First-principles data

formula; space group; system; method; result; experiment
Rb2HfBr6; I4/m, no. 87; -; r2SCAN+rVV10; "density ρ 4.66 g/cm3; decomposition energy (negative if stable) -83 meV per atom; cohesive energy 3.78 eV/atom"; -
BaBeF4 (barium beryllium fluoride); I4_1/amd, no. 141; -; r2SCAN+rVV10; "density ρ 3.92 g/cm3; decomposition energy (negative if stable) 96 meV per atom; cohesive energy 5.50 eV/atom"; -
BiSBr (bismuth thiobromide); Pnma, no. 62; -; r2SCAN+rVV10; "density ρ 6.09 g/cm3; cohesive energy 2.98 eV/atom"; density = 6.83 g/cm³ (298 K, X-ray)
La2CoAlO6; R-3; -; r2SCAN+U; "density ρ 6.99 g/cm3; decomposition energy (negative if stable) -1 meV per atom"; -
Nb2O2IBr3; P1, no. 1; -; r2SCAN+D4; "density ρ 4.91 g/cm3; decomposition energy (negative if stable) 5 meV per atom"; -
LuYCd2; Fm-3m, no. 225; -; r2SCAN meta-GGA; "density ρ 8.07 g/cm3; decomposition energy (negative if stable) 1 meV per atom; cohesive energy 3.01 eV/atom; density of states at the Fermi energy 0.69 per eV per atom"; -
HfPI; Pmmn; -; r2SCAN+D4; "density ρ 6.30 g/cm3; decomposition energy (negative if stable) 89 meV per atom"; -
KPt2Se3; R-3m; -; r2SCAN meta-GGA; "density ρ 7.16 g/cm3; decomposition energy (negative if stable) -58 meV per atom; cohesive energy 4.05 eV/atom"; -
hexagonal tripotassium bismuthide; P6_3/mmc, no. 194; -; r2SCAN+rVV10; "density ρ 3.07 g/cm3; decomposition energy (negative if stable) -112 meV per atom; cohesive energy 1.84 eV/atom"; density = 2.98 g/cm³ (hexagonal, calculated density)
TlV3O8; Pc, no. 7; -; r2SCAN meta-GGA; "density ρ 3.70 g/cm3; decomposition energy (negative if stable) 25 meV per atom; cohesive energy 5.55 eV/atom"; -
SrCuP; P4/nmm, no. 129; -; r2SCAN meta-GGA; "density ρ 4.97 g/cm3; decomposition energy (negative if stable) 169 meV per atom; cohesive energy 3.81 eV/atom; density of states at the Fermi energy 0.04 per eV per atom"; -
AgC4N3 (silver(I) tricyanomethanide); R-3c, no. 167; -; r2SCAN meta-GGA; "density ρ 3.04 g/cm3; decomposition energy (negative if stable) 530 meV per atom; cohesive energy 5.44 eV/atom"; -
L10 CuAu; P4/mmm, no. 123; -; DFT (PBEsol); "density ρ 15.23 g/cm3; density of states at the Fermi energy 0.30 per eV per atom"; CuAu (tetra-auricupride, P4/mmm): density = 15.03 g/cm³
Ba2ZrTiO6; Fm-3m; -; r2SCAN meta-GGA; "density ρ 6.16 g/cm3; decomposition energy (negative if stable) 1 meV per atom; cohesive energy 6.65 eV/atom"; -
Li2BaBi2; I4/mmm; -; r2SCAN meta-GGA; "density ρ 6.65 g/cm3; decomposition energy (negative if stable) -19 meV per atom; cohesive energy 2.78 eV/atom; density of states at the Fermi energy 0.37 per eV per atom"; -
PtBi2 (platinum dibismuthide); Fm-3m, no. 225; -; DFT (PBEsol); "density ρ 13.16 g/cm3; density of states at the Fermi energy 0.38 per eV per atom"; PtBi2 (pyrite, Pa-3): density = 13.526 g/cm³ (298 K)
sulvanite Cu3NbTe4; P-43m, no. 215; -; r2SCAN+rVV10; "density ρ 6.40 g/cm3; decomposition energy (negative if stable) -77 meV per atom; cohesive energy 3.98 eV/atom"; -
IrSbSe; Pca2_1, no. 29; -; r2SCAN meta-GGA; "density ρ 10.80 g/cm3; decomposition energy (negative if stable) -122 meV per atom; cohesive energy 4.61 eV/atom"; IrSbSe (pyrite type, P213): density = 11.04 g/cm³ (298 K, ordered, X-ray density)
Cs3ZnAsO; P63mc; -; r2SCAN meta-GGA; "density ρ 3.63 g/cm3; decomposition energy (negative if stable) 81 meV per atom; cohesive energy 2.40 eV/atom"; -
BaCu2As4; I4/mmm, no. 139; NM calculation; r2SCAN meta-GGA; "density ρ 5.92 g/cm3; cohesive energy 3.44 eV/atom; density of states at the Fermi energy 0.26 per eV per atom"; -
LiH (lithium hydride); Fm-3m, no. 225; -; r2SCAN+rVV10; "density ρ 0.83 g/cm3; decomposition energy (negative if stable) -128 meV per atom; cohesive energy 2.46 eV/atom"; density = 0.778 g/cm³ (single crystal, 298 K, 7Li isotope), cohesive energy = 112.5 kcal/mol (298 K)
Pb3V2O8 (lead(II) orthovanadate); P2_1/c, no. 14; -; r2SCAN+rVV10; "density ρ 7.21 g/cm3; decomposition energy (negative if stable) -7 meV per atom; cohesive energy 5.34 eV/atom"; -
Nb5Bi2; I4/mmm, no. 139; -; r2SCAN meta-GGA; "density ρ 9.44 g/cm3; cohesive energy 5.27 eV/atom; density of states at the Fermi energy 0.744 per eV per atom"; -
NH4F; P-43m; -; rev-vdW-DF2; "density ρ 1.75 g/cm3; decomposition energy (negative if stable) 12 meV per atom"; NH4F (wurtzite (B4), P63mc): density = 1.0092 g/cm³
NaCu2NbS4; P-42m; -; r2SCAN+rVV10; "density ρ 3.25 g/cm3; decomposition energy (negative if stable) 35 meV per atom; cohesive energy 4.42 eV/atom"; -
NaCu3P; P4/nmm, no. 129; NM calculation; r2SCAN+rVV10; "density ρ 5.60 g/cm3; cohesive energy 3.61 eV/atom; density of states at the Fermi energy 0.338 per eV per atom"; -
NbSe2Br2; C2/m, no. 12; -; r2SCAN+D4; "density ρ 5.20 g/cm3; decomposition energy (negative if stable) -15 meV per atom"; -
KBrCl; I4/mmm; -; r2SCAN+rVV10; "density ρ 2.65 g/cm3; decomposition energy (negative if stable) 11 meV per atom; cohesive energy 2.76 eV/atom"; -
V4AlC3 MAX phase; -; -; r2SCAN meta-GGA; "density ρ 5.33 g/cm3; decomposition energy (negative if stable) 13 meV per atom; cohesive energy 6.25 eV/atom; density of states at the Fermi energy 0.39 per eV per atom"; density = 5.16 g/cm³ (theoretical density from lattice parameters)
Ba2PbSbO6; Fm-3m, no. 225; -; r2SCAN meta-GGA; "density ρ 7.49 g/cm3; decomposition energy (negative if stable) 0 meV per atom; cohesive energy 4.81 eV/atom; density of states at the Fermi energy 0.10 per eV per atom"; -
LaRh3B2; P6/mmm, no. 191; -; r2SCAN meta-GGA; "density ρ 9.52 g/cm3; decomposition energy (negative if stable) 20 meV per atom; cohesive energy 6.16 eV/atom; density of states at the Fermi energy 0.48 per eV per atom"; -
LaYO2Se; I4mm, no. 107; -; r2SCAN meta-GGA; "density ρ 5.87 g/cm3; cohesive energy 6.61 eV/atom"; -